## In2NCl, sheet
PBE results
hole effective mass (harmonic mean over directions): 0.200 m₀

## BaCaHf2O6 [P4/mmm]
PBE results
hole effective mass (harmonic mean over directions): 1.261 m₀

## C4Si3Sn [P-43m], -1.6% [111] uniaxial strain
PBEsol results
hole effective mass (harmonic mean over directions): 0.635 m₀
strain energy per atom: 4.096 meV per atom
uniaxial stress (tension positive): -6.995 GPa

## Cu2Se (cuprous selenide) [Pn-3m], pressurized to 3 GPa
PBEsol results
remark: doubtful
hole effective mass (harmonic mean over directions): 0.603 m₀
experiment: Cu2Se (α, Fm-3m) at ambient pressure: hole mass = 0.5 m_e

## GeO6Si2 [C222]
PBE+D2 results
remark: doubtful
hole effective mass (harmonic mean over directions): 3.042 m₀

## MgCl2 (magnesium dichloride) [P42/mnm]
PBEsol+D3 results
hole effective mass (harmonic mean over directions): 1.391 m₀

## rutile titania
r2SCAN results
hole effective mass (harmonic mean over directions): 2.481 m₀
experiment: TiO2 (anatase, I41/amd): hole mass = 0.8 m_e (298 K)

## CdMgO6Sn2 [R3], (0001) in-plane biaxial strain of +0.5%
PBEsol+D3 results
hole effective mass (harmonic mean over directions): 2.160 m₀

## InO6PSr2 [P4/mmm]
AM05 results
hole effective mass (harmonic mean over directions): 0.617 m₀

## cotunnite-type SnCl2 [Pnma]
rev-vdW-DF2 results
hole effective mass (harmonic mean over directions): 1.406 m₀

## CdZn4O5 [I-4m2]
r2SCAN results
hole effective mass (harmonic mean over directions): 0.411 m₀

## Ta3N5 (tantalum(V) nitride) [Cmcm], (001) in-plane biaxial strain of -3.6%
TPSS results
hole effective mass (harmonic mean over directions): 0.512 m₀

## CO4Si [C2]
PBE results
remark: doubtful
hole effective mass (harmonic mean over directions): 3.073 m₀

## GeSi2 [P-3m1], (0001) in-plane biaxial strain of +2%
LDA results
hole effective mass (harmonic mean over directions): 0.226 m₀
strain energy per atom: 10.49 meV per atom
average in-plane stress (tensile positive): 4.008 GPa

## Al2SSe3Tl2 [P3m1], -2.4% [1-100] uniaxial strain, lateral dimensions fixed
PBE+D3(BJ) results
remark: doubtful
hole effective mass (harmonic mean over directions): 0.398 m₀

## AsGa3In2N4 [P1], +2.4% [001] uniaxial strain
PBE results
remark: doubtful: the gap is so narrow that the bands may be inverted
hole effective mass (harmonic mean over directions): 0.098 m₀

## CsKMgS2 [P-4m2]
PBEsol results
remark: doubtful
hole effective mass (harmonic mean over directions): 2.513 m₀

## BrCl3In4 [P4/mmm], pressurized to 1.5 GPa
PBEsol results
hole effective mass (harmonic mean over directions): 0.137 m₀

## AlB3P4 [P-43m], +3% [111] uniaxial strain
LDA results
hole effective mass (harmonic mean over directions): 0.306 m₀
strain energy per atom: 9.947 meV per atom
uniaxial stress (tension positive): 8.117 GPa

## AlCu2InO4 [C2/m], (010) in-plane biaxial strain of -1%
PBEsol results
remark: doubtful
hole effective mass (harmonic mean over directions): 2.946 m₀

## Mg4InNbO8 [I-4]
LDA results
hole effective mass (harmonic mean over directions): 3.587 m₀

## Al8S2Se3Te3 [Pm]
PBE+D3(BJ) results
hole effective mass (harmonic mean over directions): 0.436 m₀

## HfSSe [C2/m], +1.5% [010]/[001] shear strain
optB88-vdW results
hole effective mass (harmonic mean over directions): 0.330 m₀
strain energy per atom: 0.925 meV per atom
shearing stress: 0.830 GPa

## AlFeO6Sb2 [Pmm2]
PBE results
remark: not the ground state
hole effective mass (harmonic mean over directions): 0.406 m₀
max. atomic spin moment ms: 4.148 μ_B

## PbSnO3 (lead metastannate) [R32]
PBE results
hole effective mass (harmonic mean over directions): 1.033 m₀

## BaHfO6PbZr [I-4]
r2SCAN results
hole effective mass (harmonic mean over directions): 1.180 m₀

## F3ISn2 [Cmcm], -0.5% [100] uniaxial strain
LDA results
hole effective mass (harmonic mean over directions): 0.534 m₀
strain energy per atom: 0.133 meV per atom
uniaxial stress (tension positive): -0.406 GPa

## CuGaO4Si [Cc]
r2SCAN+D4 results
remark: doubtful
hole effective mass (harmonic mean over directions): 6.385 m₀

## WMoO4 [P-6m2]
rev-vdW-DF2 results
hole effective mass (harmonic mean over directions): 0.485 m₀
shear modulus (VRH average): 58.01 GPa
Young's modulus E in the Hill approximation: 147.0 GPa
elastic stiffness coefficient c11: 500.7 GPa
elastic stiffness coefficient c12: 173.1 GPa

## Ge3N8Si3 [P-6], (0001) in-plane biaxial strain of +1%
MS2 results
remark: doubtful
hole effective mass (harmonic mean over directions): 3.045 m₀

## CdZnSeTe [Pm], +1% biaxial strain in the (001) plane
PBE results
hole effective mass (harmonic mean over directions): 0.178 m₀
strain energy per atom: 1.112 meV per atom
average in-plane stress (tensile positive): 0.707 GPa

## Ge3N8Zr3 [R3], (0001) in-plane biaxial strain of -1%
GLLB-SC results
remark: doubtful
hole effective mass (harmonic mean over directions): 2.715 m₀